r²SCAN gives Cu at the Au position in Fe2RhAu (P4/mmm) (1-in-8 replacement) an electronic DOS in a window of about ±0.4 eV centered on the Fermi energy of 0.633 states/eV per atom, a degree of spin polarisation around EF of -60.54 %, a total magnetization of the cell of 57.73 Bohr magnetons and a largest local magnetic moment (spin contribution) of 3.272 Bohr magnetons.